Calculated properties

Q: What does r²SCAN+rVV10 shifted to the HSE06 gap give for C₈H₁₄Cl₂N₂O₂Pd in P1̄, No. 2?
A: The refractive index at 589 nm (at 44° from c) is 1.71, the refractive index at 589 nm (at 47° from b) is 1.73 and the refractive index at 589 nm (at 43° from b) is 1.79.

Q: What does r²SCAN+rVV10 shifted to the HSE06 gap give for Tl2YInBr6 in R3?
A: The refractive index at 589 nm (across c) is 2.18 and the refractive index at 589 nm (along c) is 2.11.

Task: estimate the r²SCAN+rVV10 shifted to the HSE06 gap result for Br6 Li3 Na2 Tl1 in C2/m, No. 12.
Answer: refractive index at 589 nm (along b) 1.90, refractive index at 589 nm (at 40° from a) 1.92 and refractive index at 589 nm (at 25° from c) 1.96

Q: What does r²SCAN+U shifted to the HSE06 gap give for BaLaFeNbO6 in I-4?
A: The refractive index at 589 nm (across c) is 2.32 and the refractive index at 589 nm (along c) is 2.30.

When PbZrO3 (Pbam) is measured, the refractive index is 2.18 (at 589 nm, middle principal value).
Task: estimate the r²SCAN shifted to the HSE06 gap result for PbZrO₃ (PZO) in Cm, No. 8.
Answer: refractive index at 589 nm (at 42° from a) 2.36, refractive index at 589 nm (at 42° from c) 2.39 and refractive index at 589 nm (along b) 2.40

Task: estimate the r²SCAN shifted to the HSE06 gap result for Bi1 Nb1 O6 Ti1 in P1, No. 1.
Answer: refractive index at 589 nm (at 48° from b) 2.32, refractive index at 589 nm (at 39° from c) 2.34 and refractive index at 589 nm (at 36° from a) 2.42

Task: estimate the r²SCAN+rVV10 shifted to the HSE06 gap result for Ba1 Bi2 S4 in P6̄, No. 174.
Answer: refractive index at 589 nm (across c) 3.38 and refractive index at 589 nm (along c) 3.81

Task: estimate the r²SCAN+rVV10 shifted to the HSE06 gap result for Mn1 Np1 Se3 Tl1 in P2₁/m, No. 11.
Answer: refractive index at 589 nm (at 48° from c) 2.45, refractive index at 589 nm (at 34° from a) 2.81 and refractive index at 589 nm (along b) 3.52

Task: estimate the r²SCAN shifted to the HSE06 gap result for FrTcO4 in I41/amd.
Answer: refractive index at 589 nm (across c) 1.90 and refractive index at 589 nm (along c) 1.88

Q: What does r²SCAN shifted to the HSE06 gap give for Al1 C1 O1 Sc1 in R3̄m, No. 166?
A: The refractive index at 589 nm (across c) is 2.92 and the refractive index at 589 nm (along c) is 2.76.

Task: estimate the r²SCAN+U shifted to the HSE06 gap result for Co1 Cr1 O6 Pa1 in P1̄, No. 2.
Answer: refractive index at 589 nm (at 15° from c) 2.43, refractive index at 589 nm (at 56° from a) 2.64 and refractive index at 589 nm (at 33° from b) 2.66

Task: estimate the r²SCAN+U shifted to the HSE06 gap result for Cd1 Cr1 F6 K1 in P3̄1c, No. 163.
Answer: refractive index at 589 nm (across c) 1.47 and refractive index at 589 nm (along c) 1.44